Simulation summary

[r2SCAN] Ti8FeZn3 (P4/mmm): electron count per formula unit in the interstitial region = 0.67
[r2SCAN] Sr2PtSi2 (C2/m): platinum electric field gradient (V_zz) = 12.5 ×10²¹ V/m², asymmetry parameter of the electric field gradient at Pt = 0.13
[DD-RSH-CAM] GaAlSb₂ (P-4m2, #115), point defect Sb_Ga (remark: further charges may be stable): E_ZPL (hole capture, initial charge 0) = 0.67 eV, relaxation energy for hole capture in charge state 0 = 0.10 eV, mean phonon energy ħω for hole capture at q = 0 = 23 meV, PL peak position for radiative hole capture by the 0 charge state = 0.57 eV, luminescence band width at 300 K for capture of a hole by the defect with charge 0 = 0.18 eV
[r2SCAN] BaRhPt (Imma): platinum electric field gradient (V_zz) = -29.1 ×10²¹ V/m², asymmetry parameter of the electric field gradient at Pt = 0.10
[r2SCAN with HSE06 band edges] wadsleyite (Mg₂SiO₄), point defect F_O, site 4e at 0 0.25 0.78, in the growth that favours it most: formation energy with the Fermi level at midgap = -0.07 eV
[r2SCAN with HSE06 band edges] MgHf₂O₅ (Cmcm, #63), point defect Nb_Hf: number of unpaired electrons in the -3 charge state = 0.00
[r2SCAN+rVV10] AuIrI₄ (C2/c, #15), Mössbauer hyperfine parameters of 197Au: electric quadrupole splitting at the gold nucleus = -4.18 mm/s, gold electric field gradient (V_zz) = -39.4 ×10²¹ V/m², asymmetry parameter of the electric field gradient at Au = 0.04
[r2SCAN] SnV₄O₁₂ (C2, #5), at 300 K: κ_lat (a axis) = 1.4 W/mK, lattice thermal conductivity along [010] = 1.3 W/mK, κ_lat (c axis) = 2.1 W/mK
[r2SCAN with spin–orbit coupling] FeNi5Al4 (P4/mmm): orbital magnetic moment of iron with spins along c = 0.047 μB, Fe orbital magnetic moment (spin quantization axis along a) = 0.050 μB
[HSE06] Cs3LiCu2Br8 (P-3m1): magnitude of the largest Cu magnetic moment within atomic spheres = 0.64 μB
[r2SCAN with HSE06 band edges] La₂Ti₂SiO₉ (C2/m, #12), point defect Ti_Si, in the growth that favours it most: formation energy with the Fermi level at midgap = 0.62 eV
[r2SCAN with HSE06 band edges] Y₂(CN₂)₃ (C2/m, #12), point defect Cuᵢ, in the growth that favours it most: charge-state +3 formation energy (E_F at the VB maximum) = -0.13 eV
[r2SCAN+rVV10] Sm₃Au₃Sb₄ (I-43d, #220), Mössbauer hyperfine parameters of 197Au: electric quadrupole splitting at the gold nucleus = 0.03 mm/s, gold electric field gradient (V_zz) = 0.24 ×10²¹ V/m², asymmetry parameter of the electric field gradient at Au = 0.00
[r2SCAN with spin–orbit coupling] tungstenite (WS₂) (P6₃/mmc, #194) (remark: The undoped crystal's own electrons and holes change the coefficient by 10 μV/K or more up to 10¹⁸ per cm³ at 900 K, and the second set's often at heavier doping and lower temperature too. Those values hang on the gap, and on giving electrons and holes the same relaxation time. r2SCAN usually makes a gap too narrow. HSE06 gives these bands a gap of 1.51 eV): Seebeck coefficient S of the undoped material at 600 K = -114 uV/K
[r2SCAN] Sr₂GaTaO₆ (I4/m, #87), at 300 K: median free path ℓ of the phonons that carry heat = 2.2 nm, median heat-carrier lifetime = 0.78 ps
[r2SCAN] Na₂CrUS₄ (P2/m, #10): calculated bandgap = 0.13 eV
[r2SCAN] Rb₃Li₂AuF₉ (P-3m1, #164): gold electric field gradient (V_zz) = 33.0 ×10²¹ V/m², asymmetry parameter of the electric field gradient at Au = 0.01
[r2SCAN with spin–orbit coupling] Pd13Pt3 (Amm2): magnetocrystalline anisotropy constant = 0.22 MJ/m³, magnetocrystalline energy = 0.021 meV per magnetic atom
[r2SCAN+rVV10 shifted to the HSE06 gap] Th₂CCl₃ (C2/m, #12): 589 nm absorption coefficient due to k-conserving transitions = 18 per μm
[r2SCAN with HSE06 band edges] trirutile ZnTa₂O₆, point defect Cl_O, site 4f at 0.31 0.31 0, in the growth that favours it most (remark: further charges may be stable): charge-state +1 formation energy (E_F at the VB maximum) = -1.37 eV
[r2SCAN] Y₅IrAg₄ (P4/mmm, #123), Mössbauer hyperfine parameters of 193Ir: electric quadrupole splitting at the iridium nucleus = -0.22 mm/s
[r2SCAN] K₂NaNp₂O₇ (Cmc2₁, #36): atomization energy per atom = 5.38 eV per atom, calculated density = 5.76 g/cm^3
[r2SCAN] Sc₂IrPd₃Ge₄ (P-4m2, #115), Mössbauer hyperfine parameters of 193Ir: electric quadrupole splitting at the iridium nucleus = -0.92 mm/s, iridium electric field gradient (V_zz) = -5.94 ×10²¹ V/m², asymmetry parameter of the electric field gradient at Ir = 0.00
[r2SCAN] PdAuBi₂ (P-3m1, #164), Mössbauer hyperfine parameters of 197Au: electric quadrupole splitting at the gold nucleus = -1.88 mm/s, gold electric field gradient (V_zz) = -17.7 ×10²¹ V/m², asymmetry parameter of the electric field gradient at Au = 0.00
[r2SCAN] Mo5CrGa2 (P-4m2): Curie transition temperature = 221 K
[r2SCAN with spin–orbit coupling] Mg₄CdS₅ (P3m1, #156), hole transport: thermopower at 600 K for a doping level of 1e+18 cm⁻³ = 585 uV/K, thermopower at 600 K for a doping level of 1e+19 cm⁻³ = 387 uV/K, thermopower at 600 K for a doping level of 1e+20 cm⁻³ = 194 uV/K, thermopower at 600 K for a doping level of 1e+21 cm⁻³ = 56 uV/K
[r2SCAN] MgAu₂Zn₅ (Immm, #71), Mössbauer hyperfine parameters of 197Au: electric quadrupole splitting at the gold nucleus = 1.09 mm/s, gold electric field gradient (V_zz) = 10.0 ×10²¹ V/m², asymmetry parameter of the electric field gradient at Au = 0.37
[r2SCAN] BaAl2O4 (Ama2), at 300 K: a-axis κ_ph within one 100 nm crystallite = 2.8 W/mK, intragrain lattice thermal conductivity along c for a grain size of 100 nm = 1.4 W/mK
[r2SCAN with HSE06 band edges] BaTi₂O₅ (Pnma, #62), point defect Baᵢ, in the growth that favours it most (remark: further charges may be stable): charge-state +2 formation energy (E_F at the VB maximum) = -1.39 eV, charge-state +1 formation energy (E_F at the VB maximum) = 2.48 eV
[r2SCAN] ZrPt2Zn (Pmmn): platinum electric field gradient (V_zz) = 7.26 ×10²¹ V/m², asymmetry parameter of the electric field gradient at Pt = 0.10
[r2SCAN] CaMg₄Pt₂ (P4₂/mnm, #136): platinum electric field gradient (V_zz) = 10.3 ×10²¹ V/m², asymmetry parameter of the electric field gradient at Pt = 0.97
[GW (G0W0 from r2SCAN)] rocksalt ZnO (Fm-3m, #225): calculated electronic band gap E_g with SOC included = 3.25 eV; vs measured: ZnO (P63mc): band gap 3.4 eV (0 K)